First-principles data

Task: estimate the r2SCAN ΔSCF result for a vacancy of B in cubic BAs (F-43m) (charge -3, atom: As with 3 B at 2.07 to 2.08 Å, 2.0 Å from the defect) (remark: such values missed their lab check).
Answer: As 3d core-level binding energy shift from the defect-free crystal -2.56 eV, initial-state term of ΔE$_B$(As 3d) (defective minus perfect crystal) -2.51 eV and final-state contribution to the As 3d core-level shift relative to the perfect crystal -0.05 eV

Task: estimate the HSE06 ΔSCF on r2SCAN geometries result for a defect pair of a vacant As site and N substituting for As (Va$_\text{As}$–N$_\text{As}$) in ZB GaAs (charge -1, atom: As with 4 Ga at 2.43 to 2.54 Å, 3.9 Å from the defect) (remark: such values missed their lab check; one k-point can split like atoms by about 0.3 eV).
Answer: As 3d core-level binding energy shift from the defect-free crystal -0.43 eV

Task: estimate the PBEsol ΔSCF on HSE06 geometries result for an As atom (bonded to 2 Al at 2.48 Å and 2 In at 2.62 Å; 8.1 Å into the In0.5Al0.5As from the interface) in a stack of pseudomorphic In0.5Al0.5As on In0.5Ga0.5As(001) (remark: atoms' shifts narrowly missed their lab check; one small model of the interface; the alloy is an ordered stand-in; includes this model's interface dipole).
Answer: As 3d binding energy shift relative to the average inside the In$_{0.5}$Ga$_{0.5}$As layer -0.04 eV, ΔE$_B$(As 3d, initial state) relative to the In$_{0.5}$Ga$_{0.5}$As interior mean -0.17 eV and final-state part of the As 3d CLS (vs. In$_{0.5}$Ga$_{0.5}$As interior mean) 0.13 eV

Task: estimate the r2SCAN ΔSCF result for As substituting for Si (As$_\text{Si}$) in α-quartz SiO$_2$ (charge -1, atom: As with 4 O at 1.83 to 1.94 Å, part of the defect) (remark: such values missed their lab check).
Answer: As 3d core-level binding energy shift relative to substitutional As on the Si site in charge state +1 -4.84 eV, initial-state component of the As 3d XPS chemical shift, referenced to arsenic substituting for silicon in the +1 charge state -5.16 eV and final-state component of the As 3d CLS (vs. As_Si with q = +1) 0.32 eV